Simulation summary

AgAlCu5Sn in R3m, no. 160 by RPBE → heat of formation 0.00 eV per atom
AlGa2N3 in Cm, no. 8, -1.5% biaxial strain in the (100) plane by PET-OMAD-S (machine-learned potential) → cell volume per atom 10.9 A^3/atom